GGA-PBE gives Cu2NiCo5 (space group P2/m) a D(E) averaged from about 0.4 eV below to about 0.4 eV above EF of 1.024 states/eV per atom, a spin polarisation near the Fermi level of -64.41 % and a largest local spin magnetic moment μ_spin of 1.617 μB.
vdW-DF-cx predicts that Au substituting for Ni (next to 4 Fe, 6 Ni and 2 Pt) in Fe2Pt3Ni3 (space group P4mm) (8.33% Au) has a D(E) averaged from about 0.4 eV below to about 0.4 eV above EF of 0.960 states/eV per atom, a spin polarisation near the Fermi level of -50.28 %, a cell spin magnetic moment of 36.07 μB and a largest local spin magnetic moment μ_spin of 3.095 μB.
GGA-PBE predicts that Mg substituting for Sn in Nb6PbSn (space group Pm-3) (1 in 4) (remark: doubtful: the average over energy may be far from the value at the Fermi level itself, and can even change the other way) has a D(E) averaged from about 0.4 eV below to about 0.4 eV above EF of 1.135 states/eV per atom.
GGA-PBE predicts that Y at the Hf position (Y_Hf) (site 2 of 2) in ordered Hf0.5Zr0.25Ti0.25Si (space group Pm) (+4.5% biaxial strain in the (001) plane (indexed on the ordered cell), 25% Y doping) has a D(E) averaged from about 0.4 eV below to about 0.4 eV above EF of 0.374 states/eV per atom.
GGA-PBEsol predicts that Y substituting for Hf in HfZr4 (space group P-6m2) (16.7% Y) has a D(E) averaged from about 0.4 eV below to about 0.4 eV above EF of 1.096 states/eV per atom.
GGA-PBE predicts that Mg at the Ca position (Mg_Ca) in GaCaN (space group P4/nmm) (site fraction 1/8) (remark: doubtful) has a D(E) averaged from about 0.4 eV below to about 0.4 eV above EF of 0.162 states/eV per atom.
GGA-PBEsol gives V substituting for Ti (next to 3 S and 3 Se) in Ti3SeS2 (space group P-6m2) (16.7% V) a D(E) averaged from about 0.4 eV below to about 0.4 eV above EF of 0.507 states/eV per atom.
optB86b-vdW predicts that Ru2Co4PtGe2Si2 (space group P3m1) has a D(E) averaged from about 0.4 eV below to about 0.4 eV above EF of 0.958 states/eV per atom, a spin polarisation near the Fermi level of -5.24 % and a largest local spin magnetic moment μ_spin of 0.841 μB.